First-principles data

We ran r2SCAN meta-GGA on an O atom (bonded to 4 In; 3.34 Å from the defect) at interstitial H (charge -1; as H on metal; nearest metals In at 1.8 Å, In at 2.2 Å, In at 2.8 Å, In at 3.0 Å and In at 3.3 Å) in amorphous InZnO_x (In/Zn = 5/1) (remark: such values missed their lab check; a learned potential made the glass; the structure isn't a minimum in HSE06; usually not the lowest form at this charge) and found that its C_Q(¹⁷O) is 3.49 MHz and its η (EFG) is 0.61.
We ran r2SCAN meta-GGA on an O atom (bonded to 1 In, 1 Ga and 1 Zn; 3.67 Å from the defect) at interstitial H (charge -1; as a hydroxyl; nearest metals Zn at 2.5 Å, Zn at 2.6 Å, Ga at 2.7 Å, In at 2.9 Å and Zn at 3.0 Å) in amorphous In-Ga-Zn oxide (In:Ga:Zn = 1:1:2) (remark: such values missed their lab check; a learned potential made the glass; metals trap two of the electrons, and in HSE06 such forms are almost never as stable as charge +1; includes a lasting rearrangement of the glass) and found that its C_Q(¹⁷O) is 3.03 MHz and its η (EFG) is 0.62.
When an O atom (neighbours Ga at 1.87 Å (which has 4 O), Zn at 1.96 Å (4 O), In at 2.07 Å (4 O); 3.14 Å from the defect) at interstitial H (charge -1; as H on metal; nearest metals Zn at 1.9 Å, In at 1.9 Å, Zn at 2.2 Å, Zn at 2.5 Å and Zn at 3.2 Å) in amorphous multicomponent oxide with In, Ga and Zn cations in a mole ratio of 1:1:4 is calculated with HSE06 on r2SCAN geometries (remark: such values missed their lab check; a learned potential made the glass; usually not the lowest form at this charge; includes a lasting rearrangement of the glass), the C_Q(¹⁷O) is 5.08 MHz and the η (EFG) is 0.52.
We ran r2SCAN meta-GGA on an O atom (bonded to 3 Ga; 3.17 Å from the defect) at an O vacancy with one H 2.3 Å away (charge -1; as H on metal; the missing O was bonded to 2 Ga and 1 Zn; the metals nearest to the vacant site are Zn at 1.2 Å, Ga at 1.7 Å, Ga at 2.5 Å, Ga at 3.0 Å and Ga at 3.1 Å) in amorphous GaZnO_x (Ga/Zn = 2/1) (remark: such values missed their lab check; a learned potential made the glass; metals trap two of the electrons) and found that its C_Q(¹⁷O) is 5.24 MHz and its η (EFG) is 0.27.
When an O atom (of a hydroxyl; neighbours Ga at 2.10 Å (which has 5 O), In at 2.14 Å (5 O), In at 2.33 Å (6 O); H at 0.973 Å; 0.97 Å from the defect) at interstitial H (charge -1; as a hydroxyl; nearest metals Ga at 2.6 Å, In at 2.7 Å, In at 2.8 Å, In at 3.0 Å and In at 3.4 Å) in amorphous multicomponent oxide with In, Ga and Zn cations in a mole ratio of 3:2:1 is calculated with HSE06 on r2SCAN geometries (remark: such values missed their lab check; a learned potential made the glass; it may ionize in a larger cell; metals trap two of the electrons, and in HSE06 such forms are almost never as stable as charge +1), the C_Q(¹⁷O) is -6.47 MHz and the η (EFG) is 0.49.
When an O atom (of a hydroxyl; neighbours Zn at 2.10 Å (which has 5 O), In at 2.21 Å (4 O), In at 2.30 Å (6 O); H at 0.968 Å; 0.97 Å from the defect) at interstitial H (charge -1; as a hydroxyl; nearest metals Zn at 2.4 Å, Zn at 2.7 Å, In at 2.7 Å, In at 2.9 Å and In at 2.9 Å) in amorphous multicomponent oxide with In, Ga and Zn cations in a mole ratio of 3:1:1 is calculated with r2SCAN meta-GGA (remark: such values missed their lab check; a learned potential made the glass; metals trap two of the electrons, and in HSE06 such forms are almost never as stable as charge +1; includes a lasting rearrangement of the glass), the C_Q(¹⁷O) is -6.29 MHz and the η (EFG) is 0.27.
We ran HSE06 on r2SCAN geometries on an O atom (bonded to 3 In and 1 Zn; 3.37 Å from the defect) at an O vacancy holding one H (charge +1; as H on metal; the missing O was bonded to 2 In and 2 Zn; nearest metals Zn at 1.9 Å, In at 2.1 Å, Zn at 2.6 Å, In at 3.0 Å and In at 3.6 Å) in amorphous InZnO_x (In/Zn = 1/1) (remark: such values missed their lab check; a learned potential made the glass) and found that its C_Q(¹⁷O) is -2.41 MHz.
When an O atom (bonded to 3 In and 1 Ga; 2.71 Å from the defect) at an O vacancy holding one H (charge -1; as H on metal; the missing O was bonded to 2 In and 1 Ga; nearest metals Ga at 1.6 Å, In at 1.9 Å, In at 2.4 Å, In at 3.1 Å and Ga at 3.1 Å) in amorphous InGaO_x (In/Ga = 2/1) is calculated with LAK on r2SCAN geometries (remark: such values missed their lab check; a learned potential made the glass; metals trap two of the electrons, and in HSE06 such forms are almost never as stable as charge +1; the sign means little, as η is near 1), the C_Q(¹⁷O) is -2.68 MHz.
When an O atom (bonded to 2 In and 2 Zn; 2.97 Å from the defect) at an O vacancy (charge +2; the missing O was bonded to 1 In, 1 Ga and 1 Zn; nearest metals Ga at 1.8 Å, Zn at 2.1 Å, In at 2.4 Å, Zn at 3.3 Å and In at 3.4 Å) in amorphous In-Ga-Zn oxide (In:Ga:Zn = 5:1:3) is calculated with HSE06 on r2SCAN geometries (remark: such values missed their lab check; a learned potential made the glass), the C_Q(¹⁷O) is 3.86 MHz.
When an O atom (bonded to 3 In and 1 Zn; 2.82 Å from the defect) at interstitial H (charge -1; as a hydroxyl; nearest metals Zn at 2.1 Å, Zn at 2.4 Å, In at 2.7 Å, In at 2.8 Å and In at 2.9 Å) in amorphous In-Zn oxide (In:Zn = 2:1) is calculated with r2SCAN meta-GGA (remark: such values missed their lab check; a learned potential made the glass; it may ionize in a larger cell; metals trap two of the electrons, and in HSE06 such forms are almost never as stable as charge +1), the C_Q(¹⁷O) is -2.12 MHz and the η (EFG) is 0.65.
When an O atom (bonded to 4 In; 2.75 Å from the defect) at interstitial H (charge -1; as a hydroxyl; nearest metals Zn at 2.3 Å, Zn at 2.5 Å, In at 2.6 Å, In at 2.6 Å and In at 2.8 Å) in amorphous InZnO_x (In/Zn = 1/2) is calculated with r2SCAN meta-GGA (remark: such values missed their lab check; a learned potential made the glass; it may ionize in a larger cell; metals trap two of the electrons, and in HSE06 such forms are almost never as stable as charge +1; includes a lasting rearrangement of the glass; the sign means little, as η is near 1), the C_Q(¹⁷O) is -1.20 MHz and the η (EFG) is 0.97.
We ran HSE06 on r2SCAN geometries on an O atom (bonded to 1 In and 3 Zn; to 2 In and 2 Zn without the defect; 2.80 Å from the defect) at an O vacancy holding one H (charge -1; as H on metal; the missing O was bonded to 2 In and 1 Zn; nearest metals In at 1.7 Å, Zn at 1.8 Å, In at 2.6 Å, Zn at 2.8 Å and In at 3.0 Å) in amorphous InZnO_x (In/Zn = 1/5) (remark: such values missed their lab check; a learned potential made the glass; it may ionize in a larger cell; metals trap two of the electrons, and in HSE06 such forms are almost never as stable as charge +1) and found that its C_Q(¹⁷O) is 2.26 MHz.
When an O atom (bonded to 2 In and 1 Ga at 1.84 to 2.16 Å) in amorphous multicomponent oxide with In, Ga and Zn cations in a mole ratio of 2:3:1 (defect-free quenched configuration #8) is calculated with HSE06 on r2SCAN geometries (remark: such values missed their lab check; a learned potential made the glass), the C_Q(¹⁷O) is 4.85 MHz.
When an O atom (bonded to 1 Ga and 3 Zn; 2.65 Å from the defect) at an O vacancy with one H 2.7 Å away (charge -1; as H on metal; the missing O was bonded to 2 In and 2 Zn; the metals nearest to the vacant site are In at 1.7 Å, Zn at 1.9 Å, In at 2.0 Å, Zn at 2.7 Å and Ga at 3.6 Å) in amorphous multicomponent oxide with In, Ga and Zn cations in a mole ratio of 5:1:6 is calculated with HSE06 on r2SCAN geometries (remark: such values missed their lab check; a learned potential made the glass; it may ionize in a larger cell; metals trap two of the electrons, and in HSE06 such forms are almost never as stable as charge +1), the C_Q(¹⁷O) is -2.80 MHz.
We ran HSE06 on r2SCAN geometries on an O atom (bonded to 4 In; 3.88 Å from the defect) at an O vacancy holding two H (charge 0; as two H on metals; the missing O was bonded to 3 In; nearest metals In at 2.1 Å, In at 2.2 Å, In at 2.2 Å, In at 3.0 Å and In at 3.4 Å) in amorphous multicomponent oxide with In, Ga and Zn cations in a mole ratio of 4:1:1 (remark: such values missed their lab check; a learned potential made the glass) and found that its C_Q(¹⁷O) is 2.41 MHz.
We ran HSE06 on r2SCAN geometries on an O atom (neighbours Ga at 1.90 Å (which has 4 O), Ga at 1.94 Å (4 O), Ga at 1.98 Å (5 O); 1.47 Å from the defect) at an O vacancy (charge +2; the missing O was bonded to 4 Ga; nearest metals Ga at 2.1 Å, Ga at 2.1 Å, Ga at 2.3 Å, Ga at 2.4 Å and Ga at 3.1 Å) in amorphous form of Ga₂O₃ (remark: such values missed their lab check; a learned potential made the glass) and found that its C_Q(¹⁷O) is 5.86 MHz and its η (EFG) is 0.58.